Computed values

1. CsCaCrF₆ (#74): HSE06 computed band gap 5.41 eV
2. NiMnTi₂O₆ (#146): HSE06 computed band gap 3.40 eV
3. LiTlCe₂S₄ (#63): HSE06 computed band gap 2.43 eV
4. CaMgGa₂ (#123): r²SCAN computed band gap 0.00 eV
5. C₄H₁₄Br₄N₂Sn (#14): HSE06 computed band gap 3.76 eV
6. Zr₂TaRu₃ (#65): r²SCAN computed band gap 0.00 eV
7. Ba3Bi2O6 (I4/mmm): HSE06 computed band gap 1.09 eV
8. TlScW₂O₈ (#15): r²SCAN computed band gap 2.85 eV
9. Cs₃Rb₂NaAs₂ (#156): HSE06 computed band gap 0.41 eV
10. Sr₄AsBr₅ (#12): HSE06 computed band gap 2.61 eV
11. LiAgBa₂Br₆ (#14): HSE06 computed band gap 4.47 eV
12. Li₂PuBr₆ (#163): r2SCAN+rVV10 computed band gap 0.89 eV
13. Ba2PmSbO6 (Fm-3m): r²SCAN (remark: 4f levels left out) computed band gap 4.80 eV
14. Cs₂CrH₅ (#123): r²SCAN computed band gap 2.55 eV
15. Sr₃CaN₂I₂ (#8): HSE06 computed band gap 2.97 eV
16. K₄HfS₄ (#2): HSE06 computed band gap 4.12 eV
17. CdFeNpO6 (P42nm): r2SCAN+U computed band gap 1.16 eV
18. Ag2PbInF8 (P-1): r²SCAN computed band gap 0.05 eV
19. YScTeSe (#160): HSE06 computed band gap 0.00 eV
20. Cu₅Si₂S₇ (#9): HSE06 computed band gap 0.00 eV
21. Na3UTi2S6 (C2/m): HSE06 computed band gap 0.96 eV
22. C9H24CoNP2S (P-1): HSE06 computed band gap 4.11 eV
23. Rb₅Cl₂F₃ (#12): HSE06 computed band gap 6.56 eV
24. FeCoGeSi (P21): HSE06 computed band gap 0.00 eV
25. C₆H₈CdN₆O₆ (#14): HSE06 computed band gap 5.77 eV
26. HfSnO₄ (#65): GW (G0W0 from r2SCAN) computed band gap 4.65 eV
27. olivine-type Mg2SiS4 (Pnma): GW (G0W0 from r2SCAN) computed band gap 4.94 eV
28. TlCaIO₆ (#163): HSE06 computed band gap 3.30 eV
29. Ca₃PdAu₈ (#160): HSE06 computed band gap 0.00 eV
30. MgPtAs (#216): r²SCAN computed band gap 0.00 eV
31. La₄Te₃S (#166): HSE06 computed band gap 0.00 eV
32. ThCo2Sn2 (P4/nmm): r²SCAN computed band gap 0.00 eV